NiHg4 in Im-3m by r2SCAN -> average volume per atom 22.7 Å3/atom
ReTe2, sheet by PBE -> E_vac − EF 3.88 eV
FeB-type TiSi in Pnma, +2.4% uniaxial strain along [001] by MACE-MPA-0 (machine-learned potential) -> strain energy Es 6.033 meV/atom, uniaxial tensile stress (negative in compression) 5.446 GPa
WTe2, ultrathin sheet, -1.5% biaxial strain in its plane by PBE (remark: doubtful) -> me* 0.49 m₀
TaNbO4 in Cmmm by r2SCAN+rVV10 -> electronic DOS in a window of about ±0.2 eV centered on the Fermi energy 0.464 states/eV per atom
SnSi3 in Pmn21, +1.8% shear strain between [010] and [100] by WC (remark: doubtful: the gap is so narrow that the bands may be crossed or inverted) -> calculated band gap 0.12 eV
In3AlP4 in P-43m, -1.2% biaxial strain in the (001) plane by r2SCAN -> mass density 4.279 g cm⁻³, average distance from each atom to its closest neighbor 2.443 Å, minimum first-shell coordination distance d_min of P 2.385 Å, longest P bond length in the first coordination shell 2.540 Å, out-of-plane strain ε⊥ for the (001) orientation 1.267 %
MgAl2SiO6 in P-6m2, at 3 GPa by PBE -> calculated band gap 1.60 eV
Ca2ScVO6 in I4/m by WC (remark: doubtful: it includes the strain energy of another functional's geometry) -> formation energy per atom -3.05 eV per atom
MgNi3O4 in R-3m, +2.4% biaxial strain in the (11-20) plane, other dimensions held by PBEsol -> average distance from each atom to its closest neighbor 2.092 Å, minimum first-shell coordination distance d_min of Mg 2.092 Å, longest Mg bond length in the first coordination shell 2.117 Å
Au3Cu in Pm-3m, +1.5% biaxial strain in the (001) plane, other dimensions held by EAM (force field) (remark: without LO-TO splitting) -> highest Γ-point phonon frequency 144 1/cm
InGa2N3 in P63mc, -1% biaxial strain in the (0001) plane by PBE -> hole effective mass (harmonic mean over directions) 0.242 m₀, strain energy Es 2.623 meV/atom, mean biaxial stress (tension positive) -3.212 GPa
TaNbP2 in P4/mmm by PBE -> formation energy per atom -0.54 eV per atom
BaSrZr2O6 in Cmcm by rigid-ion Morse (force field) -> average volume per atom 14.5 Å3/atom
IrCuAl6 in P-6m2 by MACE-MPA-0 (machine-learned potential) (remark: without LO-TO splitting) -> highest Γ-point phonon frequency 395 1/cm
Li2TaPO6 in R-3 by r2SCANh -> calculated band gap 4.87 eV